Simulation summary

Crystal; Symmetry; System; Method; Remark; Result
AsH₃ adsorbed on a freestanding MoS₂ monolayer with one S vacancy per 16 top-layer S sites; -; molecular adsorbate, areal density 0.72 nm⁻²; r2SCAN+rVV10; -; "nearest nonbonded approach of adsorbate As to surface S 3.95 Å; maximum change in As–H bond length upon adsorption 0.002 Å"
CH₃CH(CH₃)OH(ad) → CH₃C(CH₃)OH(ad) + H(ad) on Mo(110) with toluene precoverage 1.1 nm⁻²; -; lateral cell area: 1.75 nm²; r2SCAN+rVV10//rev-vdW-DF2; the same calculation in rev-vdW-DF2 missed its lab check on clean surfaces' barriers; activation energy from the adsorbed reactant 0.87 eV
indium gallium oxide (amorphous, 1 In per 2 Ga); -; O atom (bonded to 2 In and 2 Ga at 1.92 to 2.34 Å), undefected host, quenched structure no. 5; HSE06 on r2SCAN geometries; "such values missed their lab check; a learned potential made the glass"; NQCC C_Q for ¹⁷O 4.77 MHz
monoclinic zirconia; P2₁/c; Ni_Zr; HSE; "less sure for a partly filled d or f shell; a charge may not be stable; the host's gap may be too narrow; this method missed its lab check"; (2-/3-) triple acceptor level below the conduction band 0.11 eV
Si₂H₆* dissociation to 2 SiH₃* on Ru(0001) pre-covered with 5.9 Cl atoms/nm²; -; lateral cell area: 1.02 nm²; rev-vdW-DF2; the barrier may be too low, as DFT didn't follow the whole path; "Si–Si distance at the transition state (breaking bond) 3.50 Å; ν‡ (magnitude of the imaginary frequency, fixed slab) 66 cm^-1; q_Bader(ads) at the TS 0.45 e; E_ZPE(TS) − E_ZPE(IS) 0.00 eV"
bare CoSi2(111), ending in a Si-Co-Si trilayer; -; ordered monolayer of the carboxylic acid C9H18O2 (R-COOH → RCOO* + ½ H2, R = octyl); BEEF-vdW on rev-vdW-DF2 geometries; "not checked against measurements; a small difference, which magnifies errors"; differential reaction energy per molecule from 3.28 to 4.10 molecules/nm² (negative = favorable) -3.0 eV
zinc blende silicon carbide; -; V_C-Hᵢ complex, 3C polytype, charge +1, Cs but nearly C2v symmetry, local vibrational mode: the highest of 2, mainly a stretch of Si-H; r²SCAN; -; "fractional contribution of the defect's hydrogen atom to the kinetic energy of the mode 0.94; displacement angle θ relative to ⟨110⟩ (defect H) 10 deg"
polar orthorhombic (Pca21) Hf0.5Zr0.5O2 with Ge on 6.25% of the cation sites and Ce on 6.25% of the cation sites; -; stress-free, one quasi-random Hf14Zr14Ge2Ce2O64 cell, single domain, axis 1 the long one and 3 along the polarization as counted from fluorite; HSE; not checked against measurements; thin-film piezoelectric coefficient d33,f along c, substrate-clamped -4.73 pm/V
cubic Ga₇AlAs₈; F4̄3m; Ti_Al, alloy with ordered site occupancies; HSE; "spin-orbit coupling matters here, and is left out; less sure for a partly filled d or f shell; this method missed its lab check"; "(+/0) donor level above the valence band 0.34 eV; (+/0) donor level below the conduction band 1.15 eV; (0/-) acceptor level above the valence band 1.25 eV; (0/-) acceptor level below the conduction band 0.23 eV"
rutile tin dioxide; -; S_O, total magnetization (μB): 0 for q = +2, 1 for q = +1, metastable minimum for q = +2; r²SCAN; one charge is never the lowest (negative U); "mass-weighted structural difference ΔQ = (Σ m_i ΔR_i²)^½ between charge states +2 and +1 7.11 amu^½ Å; maximum ionic displacement between the +2 and +1 charge states 0.70 Å"
gas-phase formation of SiH₂ClSCH₃ and HCl from SiH₂Cl₂ and CH₃SH by protonolysis; -; -; ωB97X-D3(BJ); -; "length of the new silicon–sulfur bond in the first reaction product 2.10 Å; Mayer's bond order for the new silicon-sulfur bond in the first-listed product 1.20; Hirshfeld charge of Si in the first product 0.30 e; H-Cl distance (new bond, second product) 1.28 Å; Mayer bond index for the H-Cl bond formed in the second product 0.99"
gaseous Nb(iPr)Cl4⁻; -; doublet, anion of: tetrachloro(isopropyl)niobium; ωB97X-D3(BJ); -; "minimum Hirshfeld spin population on any Cl atom 0.00; maximum Hirshfeld spin population ρ_s(Cl) 0.06"